compound  case  method  remark  incident electron energy at maximum ionization cross section [eV]
gaseous SnH2(NMe2)  name: (dimethylamido)dihydridotin  binary-encounter-Bethe (BEB) theory on G0W0 levels//ωB97X-D3(BJ)  not checked against measurements  65
gaseous C2F3I  name: trifluoroiodoethylene  binary-encounter-Bethe (BEB) theory on G0W0 levels//ωB97X-D3(BJ)  not checked against measurements  86
gaseous GeMe2Br2  name: dibromodimethylgermane  binary-encounter-Bethe (BEB) theory on G0W0 levels//ωB97X-D3(BJ)  not checked against measurements  64
gaseous AlMe2(OPh)  name: dimethyl(phenoxo)aluminium  binary-encounter-Bethe (BEB) theory on G0W0 levels//ωB97X-D3(BJ)  not checked against measurements  72
gaseous Al(MeCp)Me2  name: dimethyl(methylcyclopentadienyl)aluminium  binary-encounter-Bethe (BEB) theory on G0W0 levels//ωB97X-D3(BJ)  not checked against measurements  68
gaseous CH3F  name: fluoromethane  binary-encounter-Bethe (BEB) theory on G0W0 levels//ωB97X-D3(BJ)  not checked against measurements  96
gaseous AlH(SMe)  name: hydrido(methanethiolato)aluminium  binary-encounter-Bethe (BEB) theory on G0W0 levels//ωB97X-D3(BJ)  not checked against measurements  58
gaseous SiH3(OAc)  name: (acetato)silane  binary-encounter-Bethe (BEB) theory on G0W0 levels//ωB97X-D3(BJ)  not checked against measurements  81
gaseous POF2  name: difluorooxophosphorus  binary-encounter-Bethe (BEB) theory on G0W0 levels//ωB97X-D3(BJ)  not checked against measurements  104
gaseous Si(NMe2)(OMe)2  name: (dimethylamido)dimethoxosilicon  binary-encounter-Bethe (BEB) theory on G0W0 levels//ωB97X-D3(BJ)  not checked against measurements  76
gaseous MgCl(NCO)  name: chloro(isocyanato)magnesium  binary-encounter-Bethe (BEB) theory on G0W0 levels//ωB97X-D3(BJ)  not checked against measurements  74
gaseous InCl2(OEt)  name: dichloro(ethoxo)indium  binary-encounter-Bethe (BEB) theory on G0W0 levels//ωB97X-D3(BJ)  not checked against measurements  76
gaseous AlF3(CO)  name: carbonyltrifluoroaluminium  binary-encounter-Bethe (BEB) theory on G0W0 levels//ωB97X-D3(BJ)  not checked against measurements  108